silver metagermanate (space group Cmc2_1) | r²SCAN | isochoric specific heat at 298 K: 0.362 J/(g K)
Ba2InO5Y (space group Cmc2_1) | r²SCAN | isochoric specific heat at 298 K: 0.346 J/(g K)
NaCuSe (space group P4/nmm) | r²SCAN | isochoric specific heat at 298 K: 0.436 J/(g K)
ludwigite-type B2Ni5O10Sn (space group Pnma) | r2SCAN+U | isochoric specific heat at 298 K: 0.524 J/(g K)
alpha-potassium holmium double tungstate | r²SCAN | isochoric specific heat at 298 K: 0.322 J/(g K)
BaIrF6 (space group R-3) | r²SCAN | isochoric specific heat at 298 K: 0.379 J/(g K)
F6LiOs (space group R-3) | r²SCAN | isochoric specific heat at 298 K: 0.515 J/(g K)
barium iodate (space group C2/c) | r²SCAN | isochoric specific heat at 298 K: 0.364 J/(g K)
C4LaN8RbSi (space group I-4) | r²SCAN | isochoric specific heat at 298 K: 0.583 J/(g K)
farringtonite-type cobalt phosphate | r2SCAN+U | isochoric specific heat at 298 K: 0.597 J/(g K)
Mg2N3V (space group Cmc2_1) | r²SCAN | isochoric specific heat at 298 K: 0.732 J/(g K)
I5KTl4 (space group Immm) | r2SCAN+rVV10 | isochoric specific heat at 298 K: 0.166 J/(g K)
Co2Na3O6Sb (space group C2/m) | r2SCAN+U | isochoric specific heat at 298 K: 0.595 J/(g K)
low-cristobalite AlPO4 (space group C2221) | r²SCAN | isochoric specific heat at 298 K: 0.739 J/(g K)
melilite-type Ba2Ge2O7Zn | r²SCAN | isochoric specific heat at 298 K: 0.392 J/(g K)
Nd2O2S (space group P-3m1) | r²SCAN | isochoric specific heat at 298 K: 0.305 J/(g K)
Cd2Mn3O8 (space group C2/m) | r2SCAN+U | isochoric specific heat at 298 K: 0.460 J/(g K)
O5SiVZn (space group P-1) | r2SCAN+U | isochoric specific heat at 298 K: 0.614 J/(g K)
Bi2MgMnO6 (space group R3) | r2SCAN+U | isochoric specific heat at 298 K: 0.333 J/(g K)
CoFeGe2O6 (space group C2/c) | r2SCAN+U | isochoric specific heat at 298 K: 0.521 J/(g K)
As2MgSr2 (space group Cmc2_1) | r2SCAN+rVV10 | isochoric specific heat at 298 K: 0.340 J/(g K)
GeN4Sr4 (space group C2/c) | r²SCAN | isochoric specific heat at 298 K: 0.397 J/(g K)
Cu2ScO4 (space group I41/a) | r²SCAN | isochoric specific heat at 298 K: 0.561 J/(g K)
nickel dicyanamide (space group P4_2/mnm) | r²SCAN | isochoric specific heat at 298 K: 0.900 J/(g K)
CaPdF4 (space group I4/mcm) | r²SCAN | isochoric specific heat at 298 K: 0.575 J/(g K)
Bi2FeO6Sn (space group P2_1/c) | r2SCAN+U | isochoric specific heat at 298 K: 0.303 J/(g K)
BrF3RbSb (space group P-1) | r²SCAN | isochoric specific heat at 298 K: 0.394 J/(g K)
CuFNbO3 (space group P-1) | r²SCAN | isochoric specific heat at 298 K: 0.517 J/(g K)
BaBiO2I (space group Cmcm) | r²SCAN | isochoric specific heat at 298 K: 0.222 J/(g K)
O6PtSr4 (space group R-3c) | r²SCAN | isochoric specific heat at 298 K: 0.359 J/(g K)
Ga3Ru (space group P4_2/mnm) | r²SCAN | isochoric specific heat at 298 K: 0.301 J/(g K)
AgPS3 (space group C2/m) | r²SCAN | isochoric specific heat at 298 K: 0.459 J/(g K)